Simulation summary

Task: estimate the ωB97X-D3(BJ) result for gaseous WI2 (name: tungsten diiodide).
Answer: zero-point vibrational energy 0.029 eV

Q: What does PBE0-D3(BJ)/SMD//B3LYP-D4 give for the aqueous cleavage of the Si-O bond of SiF2-O in the ring SiF2O(SiH2O)4 (a cluster model of SiO2) by water (3 additional explicit water molecules, pure water, associative mechanism) (remark: this method missed its lab check; the change with temperature is unreliable)?
A: The log10 k (Eyring, per bond, k in s⁻¹, 80 °C, pure water) is 5.1 and the log10 k (Eyring, per bond, k in s⁻¹, 160 °C, pure water) is 4.9.

Q: What does r2SCAN give for an O vacancy in amorphous InGaZnO4 of low density (5.24 g/cm³) (168-atom sample no. 5) (remark: a learned potential made the glass; not checked against measurements; corrected for the glass's own relaxation)?
A: The long-range E_m from the lowest-energy site in the +2 charge state is 2.04 eV.

Task: estimate the TASK result for a vacant O site near the interface of SiO2 on 4H-SiC (0001) and (000-1) (3.4 Å into the a-SiO2 from interface 1, (0001) Si face of 4H-SiC in contact with SiO2, bonded to 2 Si) (remark: one site in one model; the same calculation in HSE06 missed its lab check).
Answer: effective correlation energy U (negative for negative-U behavior), charge state +1 -0.58 eV

Task: estimate the r2SCAN+rVV10 with HSE06 band edges result for interstitial F in h-BN (P63/mmc) (remark: a lower state may be missing; a further charge may be stable).
Answer: maximum stable charge state 0.00 e and lowest stable net charge -1 e

Q: What does rev-vdW-DF2 give for CH2C(O)CHC(CH2)O adsorbed on Ni(111)?
A: The total net Bader charge summed over the adsorbate atoms is -1.15 e, the change in work function due to adsorption of one adsorbate per 0.85 nm² is -0.53 eV and the highest adsorbate normal-mode frequency (harmonic approximation) is 3086 1/cm.

Task: estimate the r2SCAN+rVV10 result for t-phase Hf0.5Zr0.5O2 (space group P42/nmc) with 6.25 cation% Ge (on a (001) polar-phase template at -1% epitaxial strain, in its own energetically favored orientation, one Hf15Zr15Ge2O64 quasirandom configuration) (remark: not checked against measurements).
Answer: shortest axis of the pseudocubic unit cell 4.968 Å, median of the three pseudocubic lattice parameters 5.082 Å and longest cell edge in the pseudocubic setting 5.225 Å

Q: What does r2SCAN+rVV10//rev-vdW-DF2 give for *CCHC(C)CHO → *CCHC(C)CO + *H over Ru(10-11) (remark: not checked against measurements)?
A: The energy of reaction with all species adsorbed separately is 0.04 eV.